## SrV10O15 (#64)
derived from displacements and Berry phases for the dielectric response (r²SCAN+U) results
mean infrared-active phonon frequency: 66 cm^-1